1. TaSe5 (Cmcm), at 4.5 GPa: DFT (LDA) N(E) within ~0.4 eV of EF 0.336 states/eV per atom
2. Mg2YSbO6 (R3): TASK (remark: doubtful) orientationally averaged effective hole mass (harmonic average) 4.086 mₑ